DFT results

orthorhombic CdAg2GeTe2Se2 (space group Fmm2) / r2SCAN+rVV10 / Ag root mean square displacement (1D RMSD) at 298 K 0.220 Å / Cd root mean square displacement (1D RMSD) at 298 K 0.169 Å / Ge root mean square displacement (1D RMSD) at 298 K 0.119 Å / Te root mean square displacement (1D RMSD) at 298 K 0.159 Å / Se root mean square displacement (1D RMSD) at 298 K 0.147 Å
monoclinic CdAg2SiTe3S (space group Cm) / r2SCAN+rVV10 / Ag root mean square displacement (1D RMSD) at 298 K 0.196 Å / Cd root mean square displacement (1D RMSD) at 298 K 0.159 Å / Si root mean square displacement (1D RMSD) at 298 K 0.112 Å / Te root mean square displacement (1D RMSD) at 298 K 0.139 Å / S root mean square displacement (1D RMSD) at 298 K 0.131 Å
monoclinic Cu2Ge2AsP3 (space group C2) / r²SCAN / Cu root mean square displacement (1D RMSD) at 298 K 0.099 Å / Ge root mean square displacement (1D RMSD) at 298 K 0.094 Å / As root mean square displacement (1D RMSD) at 298 K 0.094 Å / P root mean square displacement (1D RMSD) at 298 K 0.094 Å
triclinic GaSe2 (space group P1) / r2SCAN+rVV10 / Ga root mean square displacement (1D RMSD) at 298 K 0.114 Å / Se root mean square displacement (1D RMSD) at 298 K 0.117 Å
TlVO2(SO4)·3H2O (space group P21) / r²SCAN / Tl root mean square displacement (1D RMSD) at 298 K 0.154 Å / V root mean square displacement (1D RMSD) at 298 K 0.101 Å / H root mean square displacement (1D RMSD) at 298 K 0.185 Å / S root mean square displacement (1D RMSD) at 298 K 0.100 Å / O root mean square displacement (1D RMSD) at 298 K 0.135 Å
LiFeP2O7 (space group P21) / r2SCAN+U / Li root mean square displacement (1D RMSD) at 298 K 0.121 Å / Fe root mean square displacement (1D RMSD) at 298 K 0.072 Å / P root mean square displacement (1D RMSD) at 298 K 0.070 Å / O root mean square displacement (1D RMSD) at 298 K 0.094 Å
trigonal CrBaAsO6 (space group P312) / r2SCAN+U / Ba root mean square displacement (1D RMSD) at 298 K 0.095 Å / Cr root mean square displacement (1D RMSD) at 298 K 0.073 Å / As root mean square displacement (1D RMSD) at 298 K 0.072 Å / O root mean square displacement (1D RMSD) at 298 K 0.091 Å
BaFeRhO6 (space group P312) / r2SCAN+U / Ba root mean square displacement (1D RMSD) at 298 K 0.098 Å / Fe root mean square displacement (1D RMSD) at 298 K 0.076 Å / Rh root mean square displacement (1D RMSD) at 298 K 0.074 Å / O root mean square displacement (1D RMSD) at 298 K 0.100 Å
trigonal IrTiBaO6 (space group P312) / r²SCAN / Ba root mean square displacement (1D RMSD) at 298 K 0.102 Å / Ti root mean square displacement (1D RMSD) at 298 K 0.095 Å / Ir root mean square displacement (1D RMSD) at 298 K 0.077 Å / O root mean square displacement (1D RMSD) at 298 K 0.101 Å
monoclinic Mn6OF11 (space group C2) / r2SCAN+U / Mn root mean square displacement (1D RMSD) at 298 K 0.091 Å / O root mean square displacement (1D RMSD) at 298 K 0.115 Å / F root mean square displacement (1D RMSD) at 298 K 0.120 Å
monoclinic NiCoTe2O6 (space group C2) / r2SCAN+U / Ni root mean square displacement (1D RMSD) at 298 K 0.090 Å / Co root mean square displacement (1D RMSD) at 298 K 0.102 Å / Te root mean square displacement (1D RMSD) at 298 K 0.096 Å / O root mean square displacement (1D RMSD) at 298 K 0.112 Å
monoclinic Ga2Ag2Se3S (space group C2) / r²SCAN / Ag root mean square displacement (1D RMSD) at 298 K 0.179 Å / Ga root mean square displacement (1D RMSD) at 298 K 0.111 Å / Se root mean square displacement (1D RMSD) at 298 K 0.118 Å / S root mean square displacement (1D RMSD) at 298 K 0.119 Å
trigonal BiBaAsO6 (space group P312) / r²SCAN / Ba root mean square displacement (1D RMSD) at 298 K 0.096 Å / Bi root mean square displacement (1D RMSD) at 298 K 0.074 Å / As root mean square displacement (1D RMSD) at 298 K 0.074 Å / O root mean square displacement (1D RMSD) at 298 K 0.097 Å
tetragonal V2BiLaO8 (space group I-4m2) / r²SCAN / La root mean square displacement (1D RMSD) at 298 K 0.078 Å / Bi root mean square displacement (1D RMSD) at 298 K 0.108 Å / V root mean square displacement (1D RMSD) at 298 K 0.079 Å / O root mean square displacement (1D RMSD) at 298 K 0.114 Å
monoclinic CdMg2Se3 (space group Cc) / r2SCAN+rVV10 / Mg root mean square displacement (1D RMSD) at 298 K 0.127 Å / Cd root mean square displacement (1D RMSD) at 298 K 0.138 Å / Se root mean square displacement (1D RMSD) at 298 K 0.119 Å
tetragonal MnMgTe2 (space group P-4m2) / r2SCAN+rVV10 / Mg root mean square displacement (1D RMSD) at 298 K 0.150 Å / Mn root mean square displacement (1D RMSD) at 298 K 0.146 Å / Te root mean square displacement (1D RMSD) at 298 K 0.138 Å
trigonal RhMgF6 (space group P312) / r²SCAN / Mg root mean square displacement (1D RMSD) at 298 K 0.087 Å / Rh root mean square displacement (1D RMSD) at 298 K 0.075 Å / F root mean square displacement (1D RMSD) at 298 K 0.106 Å
monoclinic LaSeO4F (space group C2/m) / r²SCAN / La root mean square displacement (1D RMSD) at 298 K 0.094 Å / Se root mean square displacement (1D RMSD) at 298 K 0.095 Å / O root mean square displacement (1D RMSD) at 298 K 0.142 Å / F root mean square displacement (1D RMSD) at 298 K 0.177 Å
tetragonal AlCuGeS4 (space group I-4) / r²SCAN / Cu root mean square displacement (1D RMSD) at 298 K 0.119 Å / Al root mean square displacement (1D RMSD) at 298 K 0.091 Å / Ge root mean square displacement (1D RMSD) at 298 K 0.088 Å / S root mean square displacement (1D RMSD) at 298 K 0.095 Å
LaO(O2) (space group Cmcm) / r²SCAN / La root mean square displacement (1D RMSD) at 298 K 0.075 Å / O root mean square displacement (1D RMSD) at 298 K 0.106 Å
ferroelectric lithium metatantalate (space group R3c) / r²SCAN / Li root mean square displacement (1D RMSD) at 298 K 0.120 Å / Ta root mean square displacement (1D RMSD) at 298 K 0.057 Å / O root mean square displacement (1D RMSD) at 298 K 0.076 Å
orthorhombic W2MgO6 (space group Pmn2_1) / r2SCAN+U / Mg root mean square displacement (1D RMSD) at 298 K 0.082 Å / W root mean square displacement (1D RMSD) at 298 K 0.053 Å / O root mean square displacement (1D RMSD) at 298 K 0.077 Å
TeSe2 (space group C2) / r2SCAN+rVV10 / Te root mean square displacement (1D RMSD) at 298 K 0.116 Å / Se root mean square displacement (1D RMSD) at 298 K 0.122 Å
GaAl2As3 (space group Cc) / r²SCAN / Ga root mean square displacement (1D RMSD) at 298 K 0.090 Å / Al root mean square displacement (1D RMSD) at 298 K 0.089 Å / As root mean square displacement (1D RMSD) at 298 K 0.083 Å
orthorhombic HgCu2SiSe2S2 (space group Fmm2) / r²SCAN / Cu root mean square displacement (1D RMSD) at 298 K 0.134 Å / Hg root mean square displacement (1D RMSD) at 298 K 0.151 Å / Si root mean square displacement (1D RMSD) at 298 K 0.089 Å / Se root mean square displacement (1D RMSD) at 298 K 0.101 Å / S root mean square displacement (1D RMSD) at 298 K 0.101 Å
monoclinic Nb2TiZnO8 (space group P2) / r²SCAN / Zn root mean square displacement (1D RMSD) at 298 K 0.090 Å / Ti root mean square displacement (1D RMSD) at 298 K 0.076 Å / Nb root mean square displacement (1D RMSD) at 298 K 0.066 Å / O root mean square displacement (1D RMSD) at 298 K 0.078 Å
MnTe (space group F-43m) / r2SCAN+rVV10 / Mn root mean square displacement (1D RMSD) at 298 K 0.153 Å / Te root mean square displacement (1D RMSD) at 298 K 0.143 Å
orthorhombic Ga3PSe3 (space group Pmn2_1) / r²SCAN / Ga root mean square displacement (1D RMSD) at 298 K 0.100 Å / P root mean square displacement (1D RMSD) at 298 K 0.088 Å / Se root mean square displacement (1D RMSD) at 298 K 0.105 Å
RbV(HPO3)2 (space group Cmc21) / r2SCAN+U / Rb root mean square displacement (1D RMSD) at 298 K 0.126 Å / V root mean square displacement (1D RMSD) at 298 K 0.083 Å / H root mean square displacement (1D RMSD) at 298 K 0.159 Å / P root mean square displacement (1D RMSD) at 298 K 0.083 Å / O root mean square displacement (1D RMSD) at 298 K 0.114 Å
orthorhombic CdHg2S3 (space group Cmc2_1) / r2SCAN+rVV10 / Hg root mean square displacement (1D RMSD) at 298 K 0.195 Å / Cd root mean square displacement (1D RMSD) at 298 K 0.150 Å / S root mean square displacement (1D RMSD) at 298 K 0.141 Å
GaPSe2S2 (space group P1) / r2SCAN+rVV10 / Ga root mean square displacement (1D RMSD) at 298 K 0.104 Å / P root mean square displacement (1D RMSD) at 298 K 0.095 Å / Se root mean square displacement (1D RMSD) at 298 K 0.112 Å / S root mean square displacement (1D RMSD) at 298 K 0.115 Å
FeVSe2 (space group P-4m2) / r2SCAN+rVV10 / Fe root mean square displacement (1D RMSD) at 298 K 0.099 Å / V root mean square displacement (1D RMSD) at 298 K 0.096 Å / Se root mean square displacement (1D RMSD) at 298 K 0.103 Å